Calculated properties

- Zn4Hg4SeSTe6 in Cm: GGA-PBEsol mean bond length at the Se site for 4-fold coordination 2.674 Å, mean bond length at the S site for 4-fold coordination 2.582 Å
- Hg₃Zn₃Se₃STe₂ in Cm: HSE mean bond length at the Se site for 4-fold coordination 2.620 Å, mean bond length at the S site for 4-fold coordination 2.492 Å
- Sc₅GeSe₃S₂ in Cm: r²SCAN mean bond length at the Se site for 4-fold coordination 2.694 Å, mean bond length at the S site for 4-fold coordination 2.650 Å
- Mg3Se2S in Pm: HSE mean bond length at the Se site for 4-fold coordination 2.564 Å, mean bond length at the S site for 4-fold coordination 2.472 Å
- Mn₂SeSO₈ in Amm2: r²SCAN mean bond length at the Se site for 4-fold coordination 1.655 Å
- Sn₂BiSbSe₂S₃ in Cm: r²SCAN mean bond length at the Se site for 4-fold coordination 2.909 Å, mean bond length at the S site for 4-fold coordination 2.839 Å
- Cd2Zn8Se7STe2 in C2: r²SCAN mean bond length at the Se site for 4-fold coordination 2.496 Å, mean bond length at the S site for 4-fold coordination 2.381 Å
- Cu2SiSe3 in Cc: HSE mean bond length at the Se site for 4-fold coordination 2.394 Å
- ordered Mg₀.₂₅Hg₀.₂₅Zn₀.₅Se₀.₇₅S₀.₂₅ in Cm: HSE mean bond length at the Se site for 4-fold coordination 2.541 Å, mean bond length at the S site for 4-fold coordination 2.460 Å
- Cu₂ZnSiTe₂Se₂ in P1: HSE mean bond length at the Se site for 4-fold coordination 2.428 Å
- Cu₂SiSe₂S in Cmc2₁: HSE mean bond length at the Se site for 4-fold coordination 2.389 Å
- MgAgInSe₂S in Cm: r²SCAN mean bond length at the Se site for 4-fold coordination 2.595 Å, mean bond length at the S site for 4-fold coordination 2.532 Å
- ordered Hg₀.₄Zn₀.₆Se₀.₂S₀.₄Te₀.₄ in Cm: HSE mean bond length at the Se site for 4-fold coordination 2.544 Å, mean bond length at the S site for 4-fold coordination 2.486 Å
- ordered Mg₀.₅Hg₀.₅Se₀.₇₅S₀.₂₅ in Pm: r²SCAN mean bond length at the Se site for 4-fold coordination 2.613 Å, mean bond length at the S site for 4-fold coordination 2.551 Å
- Be₃SeS₂ in C2/m: HSE06+D3 mean bond length at the Se site for 4-fold coordination 2.233 Å, mean bond length at the S site for 4-fold coordination 2.102 Å
- Sc5GeSeS4 in C2/m: r²SCAN mean bond length at the Se site for 4-fold coordination 2.662 Å, mean bond length at the S site for 4-fold coordination 2.626 Å
- AgInTeSe in I2₁2₁2₁: r²SCAN mean bond length at the Se site for 4-fold coordination 2.658 Å
- Cu₂ZnGeTe₂Se₂ in Fmm2: r²SCAN mean bond length at the Se site for 4-fold coordination 2.451 Å
- Zr₂GaSe₃S in C2/m: GGA-PBEsol mean bond length at the Se site for 4-fold coordination 2.746 Å, mean bond length at the S site for 4-fold coordination 2.695 Å
- ordered Zn₀.₅Cd₀.₂₅Hg₀.₂₅Te₀.₂₅Se₀.₇₅ in Cm: HSE mean bond length at the Se site for 4-fold coordination 2.583 Å, mean bond length at the Te site for 4-fold coordination 2.719 Å
- KNi2TeSe in Cmcm: r²SCAN mean bond length at the Se site for 4-fold coordination 2.361 Å
- Hg2Mg3STe2Se2 in Pm: r²SCAN mean bond length at the Se site for 4-fold coordination 2.628 Å, mean bond length at the Te site for 4-fold coordination 2.773 Å
- ordered Cd₀.₈Zn₀.₂Se₀.₄S₀.₆ in P1: HSE mean bond length at the Se site for 4-fold coordination 2.626 Å
- AgHg₂InSe₂S₂ in Fmm2: r²SCAN mean bond length at the Se site for 4-fold coordination 2.652 Å
- ordered Cd₀.₂₅Zn₀.₇₅Se₀.₁₂₅S₀.₁₂₅Te₀.₇₅ in Cm: HSE mean bond length at the Se site for 4-fold coordination 2.619 Å, mean bond length at the S site for 4-fold coordination 2.531 Å
- ordered CsNa₀.₅Li₀.₅Te₀.₅Se₀.₅ in I2₁2₁2₁: GGA-PBEsol mean bond length at the Se site for 4-fold coordination 2.834 Å
- ordered FeTe₀.₂₅Se₀.₇₅S in Cm: r²SCAN mean bond length at the Se site for 4-fold coordination 2.379 Å, mean bond length at the Te site for 4-fold coordination 2.451 Å
- Cu₂GeSe₃ in Cc: r²SCAN mean bond length at the Se site for 4-fold coordination 2.411 Å
- ordered Cd₀.₆Zn₀.₄Te₀.₈Se₀.₂ in Cm: HSE mean bond length at the Se site for 4-fold coordination 2.581 Å, mean bond length at the Te site for 4-fold coordination 2.774 Å
- MgHgZn2TeSe3 in Cm: HSE mean bond length at the Se site for 4-fold coordination 2.561 Å, mean bond length at the Te site for 4-fold coordination 2.705 Å
- Cu4In4Se7S in Imm2: r²SCAN mean bond length at the Se site for 4-fold coordination 2.522 Å
- ordered Zn₀.₂Cd₀.₈Se₀.₂S₀.₂Te₀.₆ in Cm: HSE mean bond length at the Se site for 4-fold coordination 2.633 Å, mean bond length at the S site for 4-fold coordination 2.541 Å